Relaxed structures from a DFT study of the etch step (*O)2Si(OH)2 + H2O(g) + H2O(g) → (*O)Si(OH)3 + *OH + H2O(g) (H2O breaking the Si-O back bond, with a second H2O as the proton's relay; once the site has reacted with 1 H2O) on amorphous SiO2 with 1.4 free OH per nm²

They can include metastable forms, forms that only their symmetry keeps from distorting, and reference structures, such as a clean host or a free molecule. Many lattices were held, and may come from another functional. Learned potentials proposed many of the starting structures, and made any amorphous part.

A slab (12 H, 60 O and 29 Si atoms), relaxed in r2SCAN+rVV10 with the first 34 atoms held:
101
Lattice="12.0481 0 0 -0.1842 12.0409 0 0 0 25" pbc="T T F"
H 6.495 8.504 6
H 1.397 2.37 6.221
H 5.891 4.253 6.189
H 11.44 11.547 6.236
O 0.269 11.59 6.618
O 0.771 2.226 6.933
O 8.161 3.645 7.092
H 10.634 4.226 7.212
Si 6.606 3.958 7.436
Si 6.571 8.685 7.449
Si 0.771 0.764 7.654
O 7.192 10.182 7.744
H 2.94 4.14 7.884
Si 9.444 3.98 8.027
O 5.941 2.668 8.148
O 7.549 7.546 8.092
O 5.076 8.57 8.086
O 2.237 0.405 8.21
O 6.488 5.182 8.481
O 9.145 0.083 8.704
O 11.695 0.874 8.784
O 9.067 5.368 8.81
O 3.884 10.753 8.875
O 9.703 2.679 8.951
Si 7.654 6.183 8.968
Si 7.948 10.878 9
Si 3.326 0.06 9.346
Si 10.2 1.178 9.301
Si 4.285 9.267 9.312
O 8.806 9.659 9.647
O 2.968 8.441 9.835
O 6.863 11.426 10.101
O 5.329 9.28 10.562
O 2.308 11.819 10.685
Si 2.935 4.276 9.362
O 2.946 5.874 9.502
O 4.483 1.152 9.655
Si 5.342 2.524 9.662
O 4.319 3.718 9.995
O 1.721 3.598 10.236
O 7.312 6.487 10.494
Si 2.841 7.03 10.6
O 6.522 2.657 10.794
O 10.339 1.047 10.883
Si 9.211 9.512 11.238
O 1.41 6.814 11.345
O 4.15 7.033 11.575
O 9.076 3.203 11.727
O 9.043 7.982 11.718
O 10.657 10.071 11.678
Si 7.084 11.542 11.682
Si 1.311 3.278 11.793
O 11.744 3.075 11.9
Si 7.719 7.072 11.932
Si 5.031 8.37 11.916
Si 10.383 2.216 12
Si 7.606 2.514 11.991
O 7.95 0.923 12.068
O 8.12 10.377 12.054
Si 2.063 0.256 12.191
O 2.061 1.902 12.267
O 6.46 7.905 12.519
O 0.365 11.824 12.547
O 1.682 4.598 12.709
H 8.67 5.173 12.66
O 5.797 11.538 12.65
Si 1.216 6.175 12.836
O 8.022 5.837 12.936
O 4.142 9.256 12.911
Si 11.406 10.638 13.018
O 2.9 11.611 13.264
O 10.201 1.425 13.375
O 7.192 2.988 13.475
O 11.788 6.219 13.525
O 0.287 9.422 13.561
O 2.058 7.257 13.733
Si 3.62 10.332 13.992
O 10.279 11.156 14.13
Si 9.307 0.32 14.236
Si 6.112 11.703 14.275
O 7.737 11.371 14.376
Si 1.337 8.549 14.461
H 7.613 5.788 14.631
O 6.116 1.137 14.895
O 2.519 9.559 14.924
O 4.91 10.795 14.885
Si 7.278 2.286 14.977
Si 11.354 6.707 15.048
O 9.875 7.313 14.967
H 8.05 9.39 15.105
O 8.697 1.485 15.246
O 7.635 8.594 15.458
O 7.677 5.941 15.596
O 0.392 7.827 15.571
Si 8.517 7.315 15.892
O 6.972 3.341 16.123
H 7.235 4.282 16.055
O 11.304 5.458 16.084
H 0.076 5.122 16.451
O 8.866 7.378 17.471
H 9.276 6.603 17.862

A slab (12 H, 60 O and 29 Si atoms), relaxed in r2SCAN+rVV10 with the first 34 atoms held:
101
Lattice="12.0481 0 0 -0.1842 12.0409 0 0 0 25" pbc="T T F"
H 6.495 8.504 6
H 1.397 2.37 6.221
H 5.891 4.253 6.189
H 11.44 11.547 6.235
O 0.269 11.591 6.618
O 0.771 2.226 6.933
O 8.161 3.645 7.092
H 10.633 4.226 7.212
Si 6.606 3.958 7.436
Si 6.571 8.685 7.449
Si 0.771 0.764 7.654
O 7.192 10.182 7.744
H 2.94 4.14 7.884
Si 9.444 3.98 8.027
O 5.941 2.668 8.148
O 7.549 7.546 8.092
O 5.076 8.57 8.086
O 2.237 0.405 8.21
O 6.488 5.182 8.481
O 9.145 0.083 8.704
O 11.695 0.874 8.784
O 9.067 5.368 8.81
O 3.884 10.753 8.875
O 9.703 2.679 8.951
Si 7.654 6.183 8.968
Si 7.948 10.878 9.001
Si 3.326 0.06 9.347
Si 10.2 1.178 9.301
Si 4.285 9.267 9.312
O 8.806 9.659 9.647
O 2.968 8.441 9.835
O 6.863 11.426 10.101
O 5.329 9.28 10.562
O 2.308 11.819 10.685
Si 2.918 4.271 9.362
O 2.932 5.87 9.494
O 4.485 1.153 9.656
Si 5.336 2.529 9.661
O 4.307 3.719 9.995
O 1.709 3.59 10.241
O 7.328 6.442 10.528
Si 2.842 7.024 10.595
O 6.504 2.68 10.805
O 10.318 1.02 10.883
Si 9.253 9.507 11.226
O 1.431 6.816 11.363
O 4.176 7.014 11.548
O 9.067 3.158 11.725
O 9.038 7.98 11.686
O 10.713 10.031 11.662
Si 7.102 11.518 11.673
Si 1.302 3.267 11.802
O 11.743 3.023 11.916
Si 7.712 7.1 11.949
Si 5.002 8.382 11.895
Si 10.367 2.184 12.009
Si 7.597 2.52 11.994
O 8.207 10.423 12.04
O 7.872 0.921 12.107
Si 2.072 0.254 12.197
O 2.081 1.9 12.271
O 6.453 8.006 12.499
O 5.81 11.387 12.621
O 0.375 11.825 12.552
O 1.673 4.59 12.71
Si 1.223 6.174 12.855
O 4.066 9.227 12.878
Si 11.446 10.602 13.011
O 7.909 5.996 13.104
O 2.919 11.611 13.276
O 10.162 1.376 13.376
O 7.155 2.975 13.497
O 11.796 6.265 13.508
O 0.382 9.42 13.519
O 2.101 7.232 13.752
H 5.587 4.925 13.934
Si 3.608 10.305 13.986
O 10.314 11.112 14.124
Si 9.315 0.239 14.229
Si 6.132 11.579 14.229
O 7.748 11.296 14.373
O 9.976 7.763 14.538
Si 1.377 8.53 14.467
Si 7.376 6.051 14.65
O 5.882 5.377 14.731
O 6.069 1.03 14.785
H 6.759 8.188 14.795
Si 7.242 2.143 14.927
O 4.949 10.666 14.865
Si 11.269 6.883 14.958
O 2.546 9.546 14.956
O 8.663 1.408 15.248
H 9.289 7.991 15.177
O 7.315 7.559 15.266
O 8.404 5.252 15.616
O 0.406 7.854 15.566
H 6.172 3.752 15.993
H 8.03 4.454 16.038
H 10.099 5.393 16.019
O 11.011 5.737 16.049
O 6.908 3.139 16.162
